DFT results

## C12H8O3 in P-1
r2SCAN+rVV10 results
calculated band gap: 2.83 eV

## cubic Sr4Bi6O19 in I23
r²SCAN results
mean Sr Bader volume: 19.0 Å^3
mean Bi Bader volume: 12.4 Å^3
mean O Bader volume: 16.0 Å^3

## orthorhombic Ni2CrS4 in Imma
r²SCAN results
elastic stiffness constant C44: 47.0 GPa
elastic stiffness constant C55: 40.8 GPa
elastic stiffness constant C66: 31.8 GPa

## orthorhombic ZrPd6Au5 in Cmmm
r²SCAN results
imaginary part of the interband dielectric function at 3 eV: 14
imaginary part of the interband dielectric function at 5 eV: 5.6

## tetragonal CaRuIn5 in P4/mmm
r²SCAN results
V/N: 23.3 Å³ per atom

## orthorhombic Cs5Cu3I2Cl6 in Cmcm
r2SCAN+rVV10 results
mean Cs Bader volume: 37.3 Å^3
mean Cu Bader volume: 15.5 Å^3
mean I Bader volume: 43.8 Å^3
mean Cl Bader volume: 32.3 Å^3

## tetragonal Hf2ZrPt in P4/mmm
r²SCAN results
ρ × λ (worst axis): 16.4 ×10⁻¹⁶ Ω m²

## monoclinic Cs2Cu2ThSe4 in C2/m
r2SCAN+rVV10 results
electron DOS effective mass: 1.1 m₀
effective density of states in the conduction band at 300 K: 2.9e+19 cm⁻³
spacing of the two lowest CBs: 0.95 eV
mh*: 1.1 m₀
valence band DOS mass: 2.9 m₀
hole effective density of states (Nv) at 300 K: 1.3e+20 cm⁻³